Simulation summary

At the DD-r2SCANH level, Pb substituting for Sc in Sc6TeO12 (R-3) (1 in 12) shows a calculated widest gap near the Fermi level of 2.174 eV, a calculated gap between filled and empty levels of 1.809 eV, a net spin moment of the cell of 1 μB and a largest spin moment on one atom of 0.331 μB.